First-principles data

Within r²SCAN, Mg2SnS4 (Cmmm) is found to have a density of 3.42 g/cc, an energy relative to competing phases of -5 meV per atom and an E_coh of 3.82 eV/atom. In the lab, Mg2SnS4 (orthorhombic, Pnma) shows a density of 3.237 g/cm³ (single crystal, calculated from X-ray cell).

Li2MgIn (Fm-3m, No. 225) was studied in r2SCAN, for the best-conducting or the mean polarisation, where its energy of the lowest-lying plasmon mode for the most conducting or the mean polarization equals 11.16 eV.